{"formula": "glassy InGaZnO4", "case": "O atom (bonded to 1 In, 1 Ga and 1 Zn; 1.73 Å from the defect) at an O vacancy holding two H (charge 0; as one H on metal and a hydroxyl; the missing O was bonded to 3 In; nearest metals In at 2.0 Å, In at 2.2 Å, In at 2.3 Å, Zn at 3.0 Å and In at 3.2 Å)", "xc": "HSE06 on r2SCAN geometries", "remark": "such values missed their lab check; a learned potential made the glass; includes a lasting rearrangement of the glass; the sign means little, as η is near 1", "¹⁷O quadrupole coupling C_Q (eQV_zz/h) [MHz]": 3.85}
{"formula": "mono-Br-terminated Ge(111), one Br per top-layer Ge", "case": "etch step (*Ge)3GeBr + H2O(g) + H2O(g) → (*Ge)3Ge(OH) + HBr(g) + H2O(g) (H2O replacing Br, with a second H2O as the proton's relay), 1.25 nm² cell", "xc": "ωB97M-V//r2SCAN+rVV10", "remark": "not checked against measurements", "coadsorption energy of the two molecules before reaction (negative = bound) [eV]": -0.49, "reaction energy ΔE = E(separated products) − E(separated reactants) [eV]": 0.74, "reaction energy to the adsorbed products, referenced to the separated reactants, excluding desorption [eV]": 0.07, "E_des of both gaseous products [eV]": 0.66}
{"formula": "In substituting for Ni in amorphous Ni60Nb40", "case": "mean over sites", "xc": "r2SCAN", "remark": "this method missed its lab check; a learned potential made the glass; only 1 site gave a value; sites were chosen for an easy hop of the host's atom", "activation energy of the vacancy hop relative to that of Ni itself (difference in barriers minus vacancy binding) [eV]": -0.39}
{"formula": "cubic O3Y2", "case": "Zr-O pair (Zr_Y–O_i), charge 0, spin 1/2, on the Y site with 6 O at a mean 2.28 Å, about C1 symmetry, nucleus: Y with 7 O at 2.24 to 2.48 Å, 2.3 Å from the atom with the most spin", "xc": "HSE06", "remark": "this charge is never the stable one; the isotropic part lacks core polarization", "A_iso(⁸⁹Y) [MHz]": 7.80, "⁸⁹Y uniaxial hyperfine constant (A∥ − a_iso)/2 [MHz]": -0.68}